Calculated properties

rhombohedral HfCu2Br6 (space group R-3, No. 148) by r²SCAN+D4 -> mass density 5.34 g/cc, signed distance to the hull of all other phases (positive above) 40 meV per atom
tetragonal IrRuLa2 (space group I4/mmm, No. 139) by r²SCAN+rVV10 -> mass density 10.64 g/cc, signed distance to the hull of all other phases (positive above) 192 meV per atom, cohesive energy 5.99 eV/atom, DOS at the Fermi level 0.48 per eV per atom
monoclinic Li2GeO3 (space group C2/m, No. 12) by DFT-r2SCAN -> mass density 4.45 g/cc, signed distance to the hull of all other phases (positive above) -42 meV per atom, cohesive energy 4.73 eV/atom [observed: Li2GeO3 (Cmc21): density 3.53 g/cm³ (294 K)]
tetragonal IrThTe (space group P4/nmm, No. 129) by r²SCAN+rVV10 -> mass density 11.88 g/cc, signed distance to the hull of all other phases (positive above) 145 meV per atom, cohesive energy 6.48 eV/atom, DOS at the Fermi level 0.42 per eV per atom
CaNi4Cd2 (space group P42/mnm) by DFT-r2SCAN -> mass density 7.39 g/cc, cohesive energy 3.23 eV/atom, DOS at the Fermi level 0.591 per eV per atom
hexagonal Ba3PN (space group P6_3/mmc, No. 194) by r²SCAN+rVV10 -> mass density 5.25 g/cc, signed distance to the hull of all other phases (positive above) -2 meV per atom, cohesive energy 3.98 eV/atom
YNiB4 (space group Cmmm) by DFT-r2SCAN -> mass density 5.49 g/cc, signed distance to the hull of all other phases (positive above) 66 meV per atom, cohesive energy 6.16 eV/atom, DOS at the Fermi level 0.33 per eV per atom
CrB-type YSi by DFT-r2SCAN -> mass density 4.47 g/cc, cohesive energy 5.30 eV/atom, DOS at the Fermi level 0.472 per eV per atom [observed: density 4.53 g/cm³ (X-ray)]
HfPdPb (space group Amm2) by r²SCAN+rVV10 -> mass density 12.55 g/cc, cohesive energy 5.12 eV/atom, DOS at the Fermi level 0.704 per eV per atom
Bi(IO3)2Br (space group C2) by vdW-DF3-opt2 -> mass density 5.71 g/cc, signed distance to the hull of all other phases (positive above) 46 meV per atom
rhombohedral Ag11Sb (space group R-3m, No. 166) by DFT-r2SCAN -> mass density 10.07 g/cc, signed distance to the hull of all other phases (positive above) 22 meV per atom, cohesive energy 2.82 eV/atom, DOS at the Fermi level 0.25 per eV per atom
Y3Nb2Si3 (space group P63/mcm) by DFT-PBE -> mass density 5.48 g/cc, signed distance to the hull of all other phases (positive above) 72 meV per atom, cohesive energy 5.67 eV/atom, DOS at the Fermi level 0.63 per eV per atom
HgAl8As9 (space group I-4m2) by DFT-r2SCAN -> mass density 4.30 g/cc, cohesive energy 3.55 eV/atom, DOS at the Fermi level 0.416 per eV per atom
RbC2 (space group P63/mmc) by r²SCAN+rVV10 -> mass density 2.35 g/cc, signed distance to the hull of all other phases (positive above) 24 meV per atom, cohesive energy 5.43 eV/atom, DOS at the Fermi level 0.42 per eV per atom
rhombohedral Lu2Te3 (space group R-3, No. 148) by r²SCAN+rVV10 -> mass density 7.34 g/cc, signed distance to the hull of all other phases (positive above) 12 meV per atom, cohesive energy 4.88 eV/atom [observed: Lu2Te3 (orthorhombic, Fddd): density 7.8 g/cm³ (298 K)]
rhombohedral AlGaLa2O6 (space group R-3, No. 148) by DFT-r2SCAN -> mass density 6.89 g/cc, signed distance to the hull of all other phases (positive above) 4 meV per atom, cohesive energy 6.42 eV/atom
hexagonal Ba2BH4P (space group P6_3mc, No. 186) by DFT-r2SCAN -> mass density 3.59 g/cc, cohesive energy 3.63 eV/atom
TbAlCl6 (space group R-3) by r²SCAN+rVV10 -> mass density 3.51 g/cc, signed distance to the hull of all other phases (positive above) 77 meV per atom
cubic IrPS (space group P2_13, No. 198) by DFT-r2SCAN -> mass density 9.31 g/cc, signed distance to the hull of all other phases (positive above) 14 meV per atom, cohesive energy 5.36 eV/atom [observed: IrPS (pyrite type): density 9.4 g/cm³ (298 K, X-ray density)]
Na3Ag3Bi2 (space group R-3m) by r²SCAN+rVV10 -> mass density 6.47 g/cc, signed distance to the hull of all other phases (positive above) 42 meV per atom, cohesive energy 2.48 eV/atom
orthorhombic Al4SiO4 (space group Cmc2_1, No. 36) by DFT-r2SCAN -> mass density 2.38 g/cc, signed distance to the hull of all other phases (positive above) 191 meV per atom, cohesive energy 5.64 eV/atom
tetragonal Al3Ru2Li (space group P4/mmm, No. 123) by r²SCAN+rVV10 -> mass density 5.86 g/cc, cohesive energy 4.94 eV/atom, DOS at the Fermi level 0.24 per eV per atom
hexagonal BiPdLa (space group P6_3/mmc, No. 194) by r²SCAN+rVV10 -> mass density 9.56 g/cc, cohesive energy 4.77 eV/atom, DOS at the Fermi level 0.12 per eV per atom
4Hc-TaSe2 by optB86b-vdW -> mass density 8.56 g/cc, signed distance to the hull of all other phases (positive above) -56 meV per atom, DOS at the Fermi level 0.87 per eV per atom [observed: TaSe2 (2H, P63/mmc): density 8.669 g/cm³]